Calculations on NiFe₇N₂ in #123 with r2SCAN meta-GGA (remark: doubtful: it includes the strain energy of another functional's geometry) yield an E_form of -0.06 eV/atom.